Task: estimate the HSE06 result for Ba2SrO3 in Immm.
Answer: calculated band gap 3.6 eV

Q: What does HSE06 give for Y2ZnAl in Amm2?
A: The calculated band gap is 0.0 eV.

Task: estimate the PBEsol result for cubic K2LiAlH6 (at 3 GPa).
Answer: lowest optical phonon at the zone centre (negative if imaginary) 172.3 cm⁻¹, mean electronic relative permittivity 3.775, long-wavelength refractive index (mean over directions) 1.943 and birefringence (extraordinary less ordinary index) 0.000

Task: estimate the r2SCAN result for Ni3InSnSe2 in R-3m.
Answer: resistivity at 300 K 32 μΩ cm